Calculated properties

Calculations on BiIn2SbTe4 (P2/m) with r²SCAN+rVV10 yield a second-order elastic constant C46 of 21.7 GPa.